Crystal & Space group & Theory & Result & measured \\
\hline
AgInTe$_2$ (silver indium ditelluride) & Pna2$_1$, orthorhombic & r2SCAN+rVV10 & formation energy from the elements -0.32 eV atom⁻¹ & AgInTe2 (I-42d): formation enthalpy = -123 kJ/mol \\
LaPtZn$_2$ & Cmcm, orthorhombic & DFT (r2SCAN) & Im ε$_{inter}$ at ħω = 3 eV 12; Im ε$_{inter}$ at ħω = 5 eV 6.5 & - \\